DFT results

r2SCAN+D3(BJ)-ATM predicts that Ta-site Zr (ZrTa) (3-fold site) in hexagonal perovskite Ba5Ta4O15 (1 out of 4) has a computed maximum gap around the Fermi energy of 3.268 eV and a computed HOMO-LUMO energy gap ΔE_HL of 0.000 eV. Experimentally, Ba5Ta4O15 (P-3m1) has a band gap of 4.06 eV (undoped).
DFT-PBEsol gives the (10-10) surface of RhNiP (P-62m) (15.3 Å film) a N(E) within ~0.2 eV of E_F of 0.567 states/eV per atom.